Calculated properties

PBEsol ΔSCF on r2SCAN+rVV10 geometries run on bare C54-phase TiSi2(001), surface Ti atom (bonded to 7 Si, and to F and N of the adsorbate; 0.1 Å above the adsorbate-free surface's top heavy atom) beside reacted NF3 (split into N (on Si and Ti), F (on Si) and 2 × F (on Ti)), θ = 0.64 nm⁻² (remark: its lab check passed, but had no case like this; the thin slab distorts; the surface is metastable, as it has a lower form; its calibration, in a metal, may not carry over; other products may be lower) finished: Fermi-referenced Ti 2p3/2 XPS binding energy calibrated to a single measured peak = 454.51 eV
RPBE ΔSCF on r2SCAN+rVV10 geometries run on TiN(111), with a full layer of O in the places of the next N, and H on one O in three, surface Ti atom (bonded to 3 O, and to O of the adsorbate; 0.6 Å above the adsorbate-free surface's top heavy atom) beside adsorbed atomic O, coverage 1.08 per nm² (remark: its lab check passed, but had no case like this; an idealized termination; its calibration, in a metal, may not carry over; a bond of the surface opens) finished: Fermi-referenced Ti 2p3/2 XPS binding energy calibrated to a single measured peak = 455.98 eV
r2SCAN ΔSCF run on monoclinic HfO2(010) sandwiched between TiN(001) electrodes with an excess of 3.7 O atoms/nm², Ti atom (bonded to 6 N at 2.10 to 2.15 Å; 4.2 Å into the electrode from the electrode's outer plane) in a stack (remark: atoms' shifts narrowly missed their lab check; one small model of the interface) finished: XPS binding energy of Ti 2p3/2 with respect to the Fermi level, calibrated to a single experimental line = 454.97 eV, Ti 2p binding energy shift relative to the average peak position in the electrode interior = 0.01 eV